the gas-phase dissociation PbOF⁺ → PbO + F⁺ | ωB97M-V//ωB97X-D3(BJ) (remark: not checked against measurements; unsure, as CCSD(T) disagrees; a ground state's spin is unsure) | dissociation energy at 0 K 10.60 eV
pair of neutral C and Cl atoms in vacuum, lowest electronic state found, head-on collision, by centre-of-mass energy | scalar-relativistic LDA (remark: not checked against measurements) | distance of closest approach (at 1000 eV) 0.3071 Å | distance of closest approach (at 3000 eV) 0.1783 Å
pristine ruthenium (0001) substrate, Cl atom (bonded to 3 Ru of the surface; one of 2 alike) of reacted SOCl2 (split into OS (on Ru) and 2 × Cl (on Ru)), coverage 0.99 per nm² | r2SCAN ΔSCF on r2SCAN+rVV10 geometries (remark: not checked against measurements; other products may be lower) | core-level Cl 2p3/2 binding-energy shift (relative to Cl bonded to S in gaseous SOCl2, after adding the adsorbate-free surface's work function) -2.57 eV | initial-state part of the Cl 2p3/2 shift (relative to Cl bonded to S in gaseous SOCl2, after adding the adsorbate-free surface's work function) 0.37 eV | final-state (screening) part of the Cl 2p3/2 shift (relative to Cl bonded to S in gaseous SOCl2, after adding the adsorbate-free surface's work function) -2.94 eV
Al7InN8 (Cm, no. 8), Ta(In), an ordered alloy | r2SCAN with HSE06 band edges (remark: spin-orbit coupling matters here, and is left out; less sure for a partly filled d or f shell; the host's gap may be too narrow) | transition level above valence band (+2/+1) 3.47 eV | transition level below conduction band (+2/+1) 1.06 eV | transition level above valence band (+1/0) 4.19 eV | transition level below conduction band (+1/0) 0.34 eV
CrB-type BV, axes c < a < b | r2SCAN + Boltzmann transport with electron-phonon scattering (remark: this method missed its lab check on Hall coefficients for a constant mean free path) | ordinary weak-field Hall coefficient at 295 K (negative if electron-like) (field along a) -7.39 ×10⁻¹⁰ m³/C | ordinary weak-field Hall coefficient at 295 K (negative if electron-like) (field along b) -2.09 ×10⁻¹⁰ m³/C | ordinary weak-field Hall coefficient at 295 K (negative if electron-like) (field along c) -9.34 ×10⁻¹⁰ m³/C | ordinary weak-field Hall coefficient at 295 K (negative if electron-like) (averaged over directions) -6.27 ×10⁻¹⁰ m³/C | phonon-limited Hall mobility at 295 K (from the means over directions) 64 cm²/(V s)
pair of neutral Cr and Se atoms in vacuum, lowest electronic state found, classical scattering by the repulsive part of the potential, by centre-of-mass energy | scalar-relativistic LDA (remark: not checked against measurements) | momentum-transfer cross section (at 100 eV) 3.75 Å² | momentum-transfer cross section (at 300 eV) 2.33 Å² | momentum-transfer cross section (at 1000 eV) 1.20 Å² | momentum-transfer cross section (at 3000 eV) 0.599 Å²
an O vacancy with 2 N in place of 2 O beside it near the interface of amorphous SiO2 on amorphous InGaZnO4 (model 2), 0.5 Å into the amorphous InGaZnO4 from interface 1 | HSE06 hybrid DFT (remark: one site in one model; the glass itself may hold the carrier; this method missed its lab check) | transition level above valence band of amorphous InGaZnO4 (+3/+1) 0.94 eV | transition level above valence band of amorphous InGaZnO4 (+1/0) 1.77 eV
CW (P-6m2, no. 187), O randomly substituted for C, 11.8 per 100 lattice sites, or 24% of the C sites, atoms at rest, averaged over directions | r2SCAN + Kubo-Greenwood on PBEsol geometries (remark: not checked against measurements) | residual resistivity 72.7 μΩ cm | residual resistivity per defect concentration 6.2 μΩ cm per % of sites
CH2NCH2* dissociation to CH2N* + CH2* on Si-terminated WSi2(112) (tetragonal phase) | harmonic transition-state theory on rev-vdW-DF2 (remark: this method missed its lab check on barriers; the surface itself rearranges) | log10 of the forward rate constant in s⁻¹ (200 °C) -5.6 | log10 of the forward rate constant in s⁻¹ (300 °C) -2.3 | log10 of the forward rate constant in s⁻¹ (400 °C) 0.1 | log10 of the backward rate constant in s⁻¹ (300 °C, per site at unit coverages) -2.9
aqueous conversion of [WO(H2PO4)2(OH)2(H2O)] (distorted octahedral, singlet, ligand bound by 2 phosphoryl O, protonated at phosphoryl O ×4) to [WO2(H2PO4)(H3PO4)(OH)(H2O)] (octahedral, singlet, ligand bound by 2 phosphoryl O, protonated at phosphoryl O ×5), balanced by liquid water; ligand, in any protonation state: phosphate | PBE0-D3(BJ)/SMD//B3LYP-D4 with no outer waters (remark: not checked against measurements) | standard Gibbs energy change at 25 °C -2.5 kJ/mol
low-density non-crystalline InGaZnO4 (mass density 5.24 g/cm³), Ga atom (bonded to 5 O; 3.91 Å from the defect) at interstitial H (charge +1; as a hydroxyl; nearest metals Ga at 2.5 Å, Zn at 2.5 Å, Zn at 2.9 Å, In at 3.1 Å and In at 3.4 Å) | HSE06 on r2SCAN geometries (remark: such values missed their lab check; a learned potential made the glass; the sign means little, as η is near 1) | quadrupole coupling C_Q of ⁷¹Ga -12.5 MHz
aqueous conversion of [Ce(HO2)2(H2O)5]⁺ (distorted tricapped trigonal prismatic, doublet, ligand bound by 2 O and 2 OH, protonated at coordinated O ×2) to [Ce(HO2)2(H2O)4]⁺ (square antiprismatic, doublet, ligand bound by 2 O and 2 OH, protonated at coordinated O ×2), balanced by liquid water; ligand, in any protonation state: peroxide | LC-ωPBE-D3(BJ)/SMD//B3LYP-D4 with no outer waters (remark: not checked against measurements) | standard Gibbs energy change at 25 °C -13.9 kJ/mol
gas-phase dissociative ionization e⁻ + GaF3(PMe3) → GaF3⁺ + PMe3 + 2 e⁻ | B2GP-PLYP-D3(BJ)//ωB97X-D3(BJ) (remark: not checked against measurements) | thermochemical threshold energy at 0 K 15.81 eV
reaction [AuCl2(H2O)2]⁺ + Cl⁻ ⇌ [AuCl3(H2O)] + H2O in aqueous solution | ωB97M-V/SMD//B3LYP-D4 with 12 explicit outer waters plus a DLPNO-CCSD(T) correction found without them (remark: the same calculation in ωB97M-V/SMD missed its lab check; the method's mean absolute error on like measurements is 2.3 log units) | log10 of the binding constant at 25 °C 4.8
first transition state in the aqueous cleavage of the Si-H bond of Si(SiH3)3-H (a cluster model of silicon) by water (helped by HF), 3 further explicit waters, etchant at 1 mol/L, associative path; at this point: Si-O forms and 2 H transfers | ωB97M-V/SMD//B3LYP-D4 | Si-H Wiberg bond order (bond to the leaving group) 0.38 | intrinsic atomic orbital charge on the central Si 0.34 e | intrinsic atomic orbital charge on the leaving H -0.32 e | Si-O Wiberg bond order (forming bond) 0.47
N2_Te defect in free-standing single-layer 2H-MoTe2 | HSE06 hybrid DFT (remark: the spin is unsure; such sites, shapes and spins missed their lab check) | net spin moment (charge 0) 2 μB
CH3NH2(a) → CH3(a) + NH2(a) on the iridium (111) surface | rev-vdW-DF2 (remark: not checked against measurements) | reaction energy (each species adsorbed separately) 0.23 eV
GaN (wurtzite), Gd content 33.3% of cation sites, (0001) film at +3% biaxial strain, one quasi-random Ga32Gd16N48 cell, single domain | DFT-LDA (remark: not checked against measurements) | piezoelectric constant e33 2.17 C/m² | piezoelectric constant e31 -0.51 C/m² | piezoelectric constant e15 -0.19 C/m² | piezoelectric constant e31,f of a clamped film -1.62 C/m²
one Mo atom on free-standing monolayer 1H-MoSe2 with O in place of one Se of the upper face | HSE06+rVV10 on r2SCAN+rVV10 geometries (remark: not checked against measurements; assumes that the spin changes freely) | barrier to pass through the sheet from its deepest site 2.11 eV
wurtzite OZn, Mg(Zn)-V(Zn) complex, charge -1, spin 1/2, about Cs symmetry, nucleus: Zn with 4 O at 1.92 to 2.01 Å, 2.01 Å from the atom with the most spin | PBEsol on HSE06 geometries (remark: the isotropic part lacks core polarization) | isotropic ⁶⁷Zn hyperfine coupling a -12.3 MHz | axial ⁶⁷Zn hyperfine coupling b (A∥ = a + 2b) 2.46 MHz
InCl2(NH3) + Cl⁺ + 2e⁻ channel in the electron ionization of gas-phase InCl3(NH3) | r2SCAN-D4//ωB97X-D3(BJ) (remark: not checked against measurements) | thermochemical threshold energy at 0 K 16.96 eV
NZr (Fm-3m, no. 225), F(i) diffusion, under 1 bar each of HF and H2, as if the solution stayed dilute and no compound formed | PBEsol + harmonic transition-state theory on rescaled r2SCAN geometries and vibrations (remark: not checked against measurements) | log10 of the permeability in atoms/(m s) (100 °C) -48.9 | log10 of the permeability in atoms/(m s) (400 °C) -19.3 | log10 of the permeability in atoms/(m s) (800 °C) -5.5
pair of neutral He and Au atoms in vacuum, lowest electronic state found, head-on collision, by centre-of-mass energy | scalar-relativistic LDA (remark: not checked against measurements) | distance of closest approach (at 1000 eV) 0.3053 Å | distance of closest approach (at 3000 eV) 0.1864 Å
dissociation of adsorbed Mo(NH)(OH) into adsorbed Mo(OH)N and H on Mo/N-terminated β-Mo2N(001) | RPBE//rev-vdW-DF2 | activation barrier from the adsorbed reactant 1.23 eV
monoclinic ZrO2 (P21/c), Fe on Zr's site, charge 0, spin 2, about C1 symmetry, nucleus: O with 3 Zr at 2.10 to 2.20 Å and 1 Fe at 2.31 Å, 2.31 Å from the atom with the most spin | PBEsol on HSE06 geometries (remark: the ground state is unsure) | isotropic ¹⁷O hyperfine coupling a -9.91 MHz | axial ¹⁷O hyperfine coupling b (A∥ = a + 2b) -2.78 MHz | quadrupole coupling eQVzz/h of ¹⁷O -1.41 MHz | net spin on the atom (in its Voronoi cell) 0.064 electrons
gas-phase dissociation MgEt(NH2)⁺ → Mg(NH2)⁺ + C2H5 | ωB97M-V//ωB97X-D3(BJ) (remark: not checked against measurements) | dissociation energy at 0 K 1.40 eV
Ir(cyclo[C(CHCH3)CHCHCHCH])(cod) adsorbed on Si-terminated IrSi(011) (axes b < a < c), cod: 1,5-cyclooctadiene | RPBE//rev-vdW-DF2 (remark: the same calculation in rev-vdW-DF2 missed its lab check; some starts fell apart, so it may be short-lived) | formation energy (against Ir(s), CH4(g) and H2(g)) 18.14 eV
a single Ti adatom on Cu(100) | r2SCAN+rVV10 (remark: this method missed its lab check on metal adatoms) | adsorption energy from the free atom (negative if bound) -3.450 eV
cuprite (Cu2O), Sn(i), in the lowest form on its migration path | DFT (PBEsol) (remark: a rival form or path lies close; not checked against measurements) | lowest principal value of the elastic dipole (positive if it expands the crystal) (charge +2, Fermi level at the valence band top) 13.9 eV | middle principal value of the elastic dipole (positive if it expands the crystal) (charge +2, Fermi level at the valence band top) 15.8 eV | highest principal value of the elastic dipole (positive if it expands the crystal) (charge +2, Fermi level at the valence band top) 17.0 eV
Al (Fm-3m, no. 225), B step edge (close-packed, triangular microfacet) on the (111) face, unreconstructed, one layer high, from the vicinal (221) surface with terraces 8.2 Å wide | DFT (PBEsol) (remark: rough, as it depends on the slab's thickness; such dipoles came out smaller than the few measured ones) | step dipole moment per period (positive if it lowers the work function) -0.002 D
MoBr3(ads) on the mixed Mo–Si termination of tetragonal MoSi2(110) | rev-vdW-DF2 (remark: this method missed its lab check) | adsorption energy (negative if bound) -5.17 eV | formation energy (against Mo(s), HBr(g) and H2(g)) -4.29 eV
gaseous InCl2(NiPr2), name: dichloro(diisopropylamido)indium | ωB97X-D3(BJ) | In-Cl distance (center to ligand) 2.309 Å | In-N distance 1.988 Å | Cl-In-Cl angle 110 degrees | smallest Cl-In-N angle 122 degrees | largest Cl-In-N angle 129 degrees